DFT results

Mo3TaCN3 (P3m1) by DFT (PBEsol) => lowest optical phonon at the zone centre (negative if imaginary) 39.83 cm⁻¹
MoSSe (P3m1) by r²SCAN+D3(BJ) => lowest optical phonon at the zone centre (negative if imaginary) 18.95 cm⁻¹
ordered Sn0.2Ge0.8 (R3m), under 6 GPa pressure by DFT (PBEsol) => lowest optical phonon at the zone centre (negative if imaginary) 29.80 cm⁻¹
orthorhombic Cu2GeSe3, (001) biaxial strain, ε = -0.5% by DFT (PBEsol) => lowest optical phonon at the zone centre (negative if imaginary) 51.60 cm⁻¹
SNF (P-42_1c), under 1 GPa pressure by r²SCAN+D3(BJ) => lowest optical phonon at the zone centre (negative if imaginary) 60.29 cm⁻¹
Al2CaS4 (R-3m), under +1.5% shear between [1-100] and [0001] by r²SCAN+D3(BJ) => lowest optical phonon at the zone centre (negative if imaginary) 57.31 cm⁻¹
AgPdZr4 (Cmmm) by DFT (PBEsol) => lowest optical phonon at the zone centre (negative if imaginary) 34.79 cm⁻¹
hexagonal Pd2Ge, (0001) biaxial strain, ε = -3% by HSE06 hybrid DFT => lowest optical phonon at the zone centre (negative if imaginary) 65.38 cm⁻¹
InScSb2S6 (R3m), (0001) biaxial strain, ε = -1.5% by r²SCAN+rVV10 => lowest optical phonon at the zone centre (negative if imaginary) 19.51 cm⁻¹
AuPdRhZr (Pmmm) by BEEF-vdW => lowest optical phonon at the zone centre (negative if imaginary) 109.8 cm⁻¹
I8BrCl3 (P1) by rVV10 => lowest optical phonon at the zone centre (negative if imaginary) 16.31 cm⁻¹
Os2SrO6 (P-31m) by DFT-LDA => lowest optical phonon at the zone centre (negative if imaginary) 96.68 cm⁻¹